DFT results

Cs2RbRhF6 (R-3), +1.5% shear strain between [11-20] and [0001] by GGA-PBEsol => wavenumber of the lowest-lying optical phonon at the Brillouin zone centre (negative if imaginary) 10.19 cm^-1, average high-frequency dielectric constant 2.559, direction-averaged n(0) 1.600